Calculated properties

At the HSE06 level, the (110) surface of HfPd2Ag (P4/mmm) (12.0 Å film) shows a density of states within about 0.2 eV of the Fermi level of 0.327 states/eV per atom.